At the harmonic transition-state theory on RPBE//rev-vdW-DF2 level, the reaction Ni(EtCp)2* + H* → Ni(EtCp)* + EtCpH* on Ni/Si-terminated NiSi(010) (axes b < a < c) (EtCpH: 1-ethylcyclopentadiene) (remark: the path may rise further; may include a sideways shift of the top layer, which this method favours; only an estimate, as no saddle converged) shows a log10 of the forward rate constant in s⁻¹ (200 °C, per site at unit coverages) of -2.1, a log10 of the forward rate constant in s⁻¹ (300 °C, per site at unit coverages) of 0.7, a log10 of the forward rate constant in s⁻¹ (400 °C, per site at unit coverages) of 2.7 and a log10 of the backward rate constant in s⁻¹ (300 °C, per site at unit coverages) of -11.8.
According to ωB97M-V//ωB97X-D3(BJ), the gas-phase ligand exchange GeH4 + Al(CH3)2Cl → GeH3Cl + AlH(CH3)2 (remark: not checked against measurements) has a reaction enthalpy at 298 K of 106.9 kJ/mol, a Gibbs energy of reaction at 100 °C and 1 bar of 101.4 kJ/mol, a Gibbs energy of reaction at 200 °C and 1 bar of 99.9 kJ/mol, a Gibbs energy of reaction at 300 °C and 1 bar of 98.2 kJ/mol and a Gibbs energy of reaction at 400 °C and 1 bar of 96.6 kJ/mol.
At the HSE06//r2SCAN+rVV10 level, SnO<sub>2</sub>(110) (rutile, initially clean) following 1:2 O-to-Br exchange of 1.6 O/nm² (simulation cell with a 1.29 nm² cross-section parallel to the surface) (remark: sensitive to the slab's thickness) shows a shift of the vacuum level from the unmodified surface (against the potential deep in the slab) of 0.09 eV.
At the PBE0-D3(BJ)//ωB97X-D3(BJ) level, the vapor-phase ligand metathesis of MoH<sub>3</sub>Cl<sub>2</sub> with SiH<sub>4</sub> giving MoH<sub>4</sub>Cl and SiH<sub>3</sub>Cl (remark: not checked against measurements) shows a reaction enthalpy at 298 K of 68.6 kJ/mol.
According to r2SCAN+rVV10, the reaction 1/2 N2(g) → N(surface) on N/Rh(111) with 1.3 N atoms nm⁻² adsorbed on the originally clean surface (simulation cell with a 0.75 nm² cross-section parallel to the surface) (remark: this method missed its lab check; its electronic state is in doubt; r2SCAN+rVV10's magnetism here may be an artefact) has a mean reaction energy (from zero up to this coverage) of -0.59 eV.
According to r2SCAN on r2SCAN+rVV10 geometries, a C atom (in C2H5Zn; bonded to 2 H, C and Zn) of the adsorbed product of the step O-H* + ZnEt2 → O-ZnEt* + C2H6 on non-crystalline Al<sub>2</sub>O<sub>3</sub> carrying 7.2 OH per nm² of surface (θ = 0.90 nm⁻²) (remark: one small patch, and a learned potential made the glass; the surface is metastable, as it has a lower form; the product may have lower forms) has a Bader charge of C (ground state) of -0.31 e, a Bader charge of C (with the core hole, counting its charge) of -1.15 e and an adsorbate's gain of Bader electrons with the core hole (which overstates the charge transfer) of 0.16.
According to r2SCAN ΔSCF on r2SCAN+rVV10 geometries, an O atom (bonded to H and P; donating an H bond to O; O-P 1.57 Å) of intact adsorbed BuPO3H2 on hydroxylated anatase TiO<sub>2</sub> (001) facet with 4.7 singly coordinated OH groups per nm² (θ = 0.78 nm⁻²) (remark: its lab check passed, but had no case like this; the real surface's full reconstruction is left out) has a core-level O 1s binding energy (from the vacuum level of the adsorbate-free surface, calibrated to one measured line) of 538.51 eV, a core-level O 1s binding-energy shift (relative to the substrate's own line) of 2.86 eV, an initial-state part of the O 1s shift (relative to the substrate's own line) of 0.74 eV and a final-state (screening) part of the O 1s shift (relative to the substrate's own line) of 2.12 eV.
At the HSE06 (relaxed in HSE06) level, interstitial O in amorphous In-Ga-O with an In/Ga atomic ratio of 1/2 (site whose relaxed q = 0 state is a peroxy group, bonds in Å: first O to Ga 1.95 and In 2.18, second O to In 2.14 and 2.15) (remark: a learned potential made the glass; not checked against measurements, and a related check on crystals missed; the RPA puts such levels lower in energy; one site in one model; includes a lasting rearrangement of the glass) shows a transition level below conduction band (0/-2) of 1.06 eV.
According to HSE06 at r2SCAN's lattice, the B<sub>Al</sub>-N<sub>i</sub> complex in w-aluminium nitride (charge +3, Cs symmetry, local vibrational mode: the highest of 5, shared by the defect's N and B) (remark: the structure may be metastable in r2SCAN) has a harmonic wavenumber of 1463 cm-1.
At the HSE06 ΔSCF on r2SCAN+rVV10 geometries level, an F atom (bonded to Mo; F-Mo 1.81 Å; one of 2 alike) of intact adsorbed MoF6 on pristine β-Ga<sub>2</sub>O<sub>3</sub>(010) (θ = 0.73 nm⁻²) (remark: its lab check passed, but had no case like this; the surface is metastable, as it has a lower form; partly dissociated, with a bond stretched by over 18%; at best metastable, as a reacted form is lower; a bond of the surface opens; less sure, as electrons probably drifted into a level that the hole pulls down) shows a core-level F 1s binding energy (from the vacuum level of the adsorbate-free surface, calibrated to one measured line) of 691.00 eV.
At the rev-vdW-DF2 level, a single Cu adatom on monolayer h-BN under 3% of biaxial tension (remark: the same calculation in r2SCAN+rVV10 missed its lab check on metal adatoms) shows an adsorption energy from the free atom (negative if bound) of -0.414 eV.
According to HISS, carbon on the oxygen site with added hydrogen near the interface of a-HfO<sub>2</sub> on a-In<sub>3</sub>GaZn<sub>2</sub>O<sub>8</sub> (2.5 Å from interface 1 on the amorphous In<sub>3</sub>GaZn<sub>2</sub>O<sub>8</sub> side) (remark: one site in one model; one charge is only metastable; the glass itself may hold the carrier; includes a wider rearrangement of the stack; the same calculation in HSE06 missed its lab check) has a transition level above valence band of amorphous In3GaZn2O8 (+1/0) of 3.57 eV.
At the HSE06 level, the Au<sub>Mg</sub> defect in periclase (magnesium monoxide) (charge 0, spin 1/2, about D4h symmetry, nucleus: Au with 6 O at 2.19 to 2.37 Å, part of the defect and with the most spin) (remark: transition-metal guests' couplings missed their lab check; the orbital term is left out, and may be large) shows an isotropic ¹⁹⁷Au hyperfine coupling a of -192 MHz and an axial ¹⁹⁷Au hyperfine coupling b (A∥ = a + 2b) of -24.9 MHz.
At the PBEsol on HSE06 geometries level, the B<sub>Si</sub>-Hf<sub>Si</sub> complex in quartz (silicon(IV) oxide) (P3<sub>2</sub>21, No. 154) (charge 0, spin 1/2, about C1 symmetry, nucleus: Si with 4 O at 1.60 to 1.65 Å, 3.02 Å from the atom with the most spin) (remark: the isotropic part lacks core polarization) shows an isotropic ²⁹Si hyperfine coupling a of 11.1 MHz and an axial ²⁹Si hyperfine coupling b (A∥ = a + 2b) of -0.76 MHz.
According to G0W0@ωB97X-D3(BJ)//ωB97X-D3(BJ), gaseous F2 (name: fluorine) (remark: not checked against measurements) has a binding energy of occupied level 3 (counted from the highest, with levels of like energy grouped) of 21.0 eV and a binding energy of occupied level 4 (counted from the highest, with levels of like energy grouped) of 35.5 eV.
At the RPBE level, diffusion of the pair of substitutional Mn and a vacancy on Ti sites along the (131) twin boundary in C54 TiSi2 (cell setting with a < b < c) (remark: not checked against measurements) shows a segregation energy from the same defect in bulk TiSi2 (negative if bound) of -1.18 eV.
At the r2SCAN+rVV10 level, Mn_3/θ-TaN(0001) with 1 ML NH occupying the next N sites (lowest-lying isomer found, unreacted with the support) (remark: this method missed its lab check; rests on an intact structure that is metastable against reacting with the surface; the program warned about an electronic state; the slab's magnetism may be an artefact; an idealized termination) shows a binding energy per atom against isolated adatoms (positive if bound) of -0.46 eV, an energy to detach one atom as an isolated adatom of -0.79 eV and a binding energy per atom against free atoms (positive if bound) of 2.17 eV.
According to r2SCAN, an extra He atom in amorphous WSi2 (in one cell, at the most stable site, with nearby atoms Si 2.41, Si 2.53, Si 2.55, Si 2.69, Si 2.70, Si 2.71, W 2.95, W 3.05, W 3.32, W 3.44, W 3.50 Å away) (remark: a most stable site has a host atom moved to another place, and a lower one may have been missed; a learned potential made the glass) has a vibrational frequency of He in the fixed host (lowest of three modes) of 425 cm⁻¹, a vibrational frequency of He in the fixed host (middle of three modes) of 461 cm⁻¹ and a vibrational frequency of He in the fixed host (highest of three modes) of 552 cm⁻¹.
At the DD-PBE0 on HSE06 geometries level, the Sc<sub>Hf</sub>-Sr<sub>Hf</sub> complex in HfZrO<sub>4</sub> (hafnium zirconate) (Pc, No. 7) (polar orthorhombic phase, Hf and Zr in alternate (001) planes, charge 0, spin 1/2, about C1 symmetry, nucleus: Sr with 8 O at 2.32 to 3.12 Å, part of the defect, 2.32 Å from the atom with the most spin) (remark: a lower, rearranged state exists; the isotropic part lacks core polarization) shows an isotropic ⁸⁷Sr hyperfine coupling a of -19.1 MHz and an axial ⁸⁷Sr hyperfine coupling b (A∥ = a + 2b) of -7.51 MHz.
At the rev-vdW-DF2 level, the acac-release step SiH<sub>2</sub>OC(CH<sub>3</sub>)(CHC(CH<sub>3</sub>)(O))* ⟶ acac* + SiH<sub>2</sub>* at the Ru(10-11) surface (acac: acetylacetonate) (remark: this method missed its lab check; the barrier may be too low, as DFT didn't follow the whole path) shows an activation barrier from the adsorbed reactant of 0.09 eV.
At the PBEsol on r2SCAN geometries level, amorphous Ta<sub>40</sub>W<sub>35</sub>Si<sub>25</sub> with one added La atom (initial guess: largest voids, structure relaxed, mean across sites) (remark: not checked against measurements; a learned potential made the glass; the glass settled further at some sites) shows a solution energy (against bulk La) of 2.66 eV.
At the LAK on r2SCAN geometries level, an O atom (bonded to 3 In and 1 Zn; 3.23 Å from the defect) at an O vacancy holding one H (charge -1; as H on metal; the missing O was bonded to 4 In; nearest metals In at 2.0 Å, In at 2.5 Å, In at 2.5 Å, Ga at 2.7 Å and In at 3.2 Å) in amorphous phase of In-Ga-Zn-O with 10:1:1 cation stoichiometry (remark: such values missed their lab check; a learned potential made the glass; it may ionize in a larger cell; metals trap two of the electrons, and in HSE06 such forms are almost never as stable as charge +1; includes a lasting rearrangement of the glass) shows a quadrupole coupling C_Q of ¹⁷O of 2.82 MHz.
According to LAK on r2SCAN geometries, an In atom (bonded to 5 O; to 6 O without the defect; 2.75 Å from the defect) at interstitial H (charge -1; as a hydroxyl; nearest metals Ga at 2.4 Å, In at 2.5 Å, In at 2.7 Å, In at 2.7 Å and In at 2.8 Å) in amorphous In-Ga-O with In:Ga = 2:1 (remark: such values missed their lab check, which had only other elements; a learned potential made the glass; metals trap two of the electrons, and in HSE06 such forms are almost never as stable as charge +1) has a quadrupole coupling C_Q of ¹¹⁵In of 189 MHz.
At the r2SCAN with HSE06 band edges level, the Zn<sub>Al</sub> defect in gallium aluminum arsenide Ga<sub>7</sub>AlAs<sub>8</sub> (F-43m, No. 216) (ordered compound, μ<sub>i</sub> set to the pure elements) (remark: not checked against measurements) shows a formation energy with Fermi level in mid gap of 0.65 eV and a most stable charge with Fermi level in mid gap of -1 e.
According to PBEsol ΔSCF on HSE06 geometries, a Zn atom (bonded to 4 O at 1.89 to 2.21 Å; 2.1 Å from the defect's centre; 0.3 Å into the amorphous InGaZn4O7 from the interface) at an O vacancy (charge +2; 0.1 Å into the amorphous Al2O3 from the interface) in a stack of amorphous Al2O3 on amorphous InGaZn4O7 (remark: atoms' shifts narrowly missed their lab check; one small model of the interface; includes a wider rearrangement of the stack) has a core-level Zn 2p binding-energy shift (relative to the same atom without the defect) of 1.16 eV, an initial-state part of the Zn 2p shift (relative to the same atom without the defect) of 1.41 eV and a final-state (screening) part of the Zn 2p shift (relative to the same atom without the defect) of -0.25 eV.
According to TASK on r2SCAN geometries, silicon-doped P6₃mc InN with 1.39% substitution on the indium sublattice (4.5×10²⁰ dopant atoms/cm³) (neutral dopants arranged periodically, fixed undoped r2SCAN cell, without spin-orbit interaction) (remark: not checked against measurements) has a number of free electrons per dopant of 1.
At the r2SCAN level, Se-substituted InSb (F-43m, 3.12% Se occupancy on the Sb site, 4.5×10²⁰ cm⁻³) (non-SOC calculation, ordered array of charge-neutral dopants, undoped r2SCAN+rVV10 cell parameters) (remark: not checked against measurements; the sampled k-points may miss some valleys) shows a Fermi level above the conduction band edge (undoped host with as many electrons in jellium) of 0.938 eV.
At the HSE06 level, Ca on Zr's site next to Si on Zr's site in monoclinic ZrO2 (P21/c) (charge -1, spin 1/2, about C1 symmetry, nucleus: Zr with 7 O at 2.07 to 2.28 Å, 2.18 Å from the atom with the most spin) (remark: this charge is never the stable one; the isotropic part is numerically unsure by about 3 MHz; the isotropic part lacks core polarization) shows a principal ⁹¹Zr hyperfine value (smallest in size) of 0.61 MHz, a principal ⁹¹Zr hyperfine value (middle in size) of 5.85 MHz and a principal ⁹¹Zr hyperfine value (largest in size) of 6.84 MHz.
According to r2SCAN + Landauer transport, W substituting for Co at the Σ5 (310)[001] symmetric tilt grain boundary of fluorite CoSi<sub>2</sub> (with 1.12 solute atoms per square nanometre) (remark: this method missed its lab check on pure metals' clean boundaries; a lower structure may exist; a lower, rearranged form isn't counted; may not be converged) has a specific resistance added to the clean boundary's of 0.35 fΩ m², a specific resistance of 2.71 fΩ m², a mean electron reflection probability of 68.3 % and a Landauer conductance per area of 0.2523 ×10¹⁵ S/m².
According to rev-vdW-DF2 on r2SCAN+rVV10 geometries, one O atom on free-standing monolayer h-BN with a divacancy (remark: barely checked against measurements) has a binding energy (at its deepest site, against the free atom, positive if bound) of 8.91 eV, an energy relative to ½ O2 (at its deepest site) of -5.85 eV and an energy relative to an adatom on the pristine sheet (at its deepest site) of -6.98 eV.
At the r2SCAN molecular dynamics level, one impact of a neutral 50 eV Ar atom on (2×1)-reconstructed silicon (100) surface with one hydrogen atom bonded to each dimer atom (angle of incidence 75° (normal = 0°), 1.98 Å from H 1.4 Å above the top and 1.01 Å from H 1.4 Å above the top, 0 K, depth below the topmost host atom, negative for positions above it) (remark: one trajectory, not a mean) shows a depth of the projectile (at 26 fs) of -2.90 Å, a depth of the projectile (at 30.2 fs) of -2.75 Å, a depth of the projectile (at 36.2 fs) of -2.56 Å, a depth of the projectile (at 74.1 fs) of -1.98 Å, a depth of the projectile (at 125.2 fs) of -1.79 Å and a depth of the projectile (at 176 fs) of -2.45 Å.
At the LAK on r2SCAN geometries level, an In atom (bonded to 5 O; 3.53 Å from the defect) at interstitial H (charge -1; as H on metal; nearest metals Ga at 1.7 Å, Zn at 1.7 Å, Ga at 2.5 Å, In at 3.5 Å and In at 3.6 Å) in amorphous phase of In-Ga-Zn-O with 2:3:1 cation stoichiometry (remark: such values missed their lab check, which had only other elements; a learned potential made the glass; usually not the lowest form at this charge; includes a lasting rearrangement of the glass) shows a quadrupole coupling C_Q of ¹¹⁵In of 269 MHz.